First-principles data

crystal & system & method & remark & Ir 4f7/2 binding energy (referenced to the Fermi level, calibrated to one measured line) [eV] & XPS chemical shift of Ir 4f7/2 from the substrate component [eV] & initial-state term of ΔE$_{B}$(Ir 4f7/2) relative to the substrate line [eV] & final-state component of the Ir 4f7/2 CLS (referenced to the substrate line) [eV] \\
\hline
clean (111) surface of iridium & surface Ir atom (bonded to 9 Ir, and to Cl of the adsorbate; 0.1 Å above the adsorbate-free surface's top heavy atom) beside intact adsorbed SiMe3Cl, θ = 0.98 nm⁻² & r2SCAN ΔSCF on r2SCAN+rVV10 geometries & its lab check passed, but had no case like this; at best metastable, as a reacted form is lower & 60.51 & -0.30 & -0.30 & 0.00 \\